First-principles data

## Au5Zn2Al2 (space group C2/m), (001) surface, 20.7 Å film
vdW-DF2 results
density of electronic states g(E) within roughly 0.2 eV on either side of the Fermi level: 0.269 states/eV per atom

## Fe5Ga (space group Cmmm), (100) surface, 7.8 Å film
HSE12 results
density of electronic states g(E) within roughly 0.2 eV on either side of the Fermi level: 0.219 states/eV per atom
spin polarisation near the Fermi level: -1.26 %
largest on-site spin moment: 3.352 Bohr magnetons

## monoclinic WSnS2Se2 (space group Cm, no. 8), atomically thin sheet, 3 layers
r²SCAN+SOC results
density of electronic states g(E) within roughly 0.2 eV on either side of the Fermi level: 0.314 states/eV per atom

## tetragonal CoPt4Pd (space group P4/mmm, no. 123), (110) slab, 5.8 Å film
DFT-PBEsol results
density of electronic states g(E) within roughly 0.2 eV on either side of the Fermi level: 1.477 states/eV per atom
spin polarisation near the Fermi level: -21.37 %
largest on-site spin moment: 2.131 Bohr magnetons

## hexagonal Sc3PtZn3Si2 (space group P-62m, no. 189), (10-10) slab, 16.9 Å film
r²SCAN+SOC results
density of electronic states g(E) within roughly 0.2 eV on either side of the Fermi level: 0.348 states/eV per atom

## TaW3 (space group Immm)
DFT-PBEsol results
density of electronic states g(E) within roughly 0.2 eV on either side of the Fermi level: 0.372 states/eV per atom
average v_F: 7.893 10⁵ m/s
Voigt–Reuss–Hill shear modulus: 132.8 GPa
polycrystalline Young's modulus (Hill): 346.2 GPa
polycrystalline Poisson's ratio ν (Hill average): 0.304
polycrystalline P-wave velocity: 4.992 km s⁻¹

## Sc3PtGa2Al3 (space group P-62m), (10-10) surface, 17.3 Å film
hybrid DFT (HSE06) results
density of electronic states g(E) within roughly 0.2 eV on either side of the Fermi level: 0.330 states/eV per atom

## tetragonal ScV4Ru5 (space group P4/mmm, no. 123), (110) slab, 6.4 Å film
DFT (r2SCAN) results
density of electronic states g(E) within roughly 0.2 eV on either side of the Fermi level: 0.790 states/eV per atom